Simulation summary

PET-OMAD-S+D3(BJ) (machine-learned potential) run on Ga5AlP4As2 [No. 6], N_{P} (site 1 of 4), 1 in 8 finished: substitution energy E_sub = 0.72 eV